Simulation summary

An iron-on-aluminum substitution (Fe_Al) (site 4 of 4) in trigonal Al4 In2 N3 P3 in P3m1, #156 (site fraction 1/12) was studied in mBEEF (remark: doubtful: the moment doesn't fit the electron count, so bands are partly filled on this k-mesh), where its calculated gap between the highest occupied and lowest unoccupied levels equals 0.000 eV.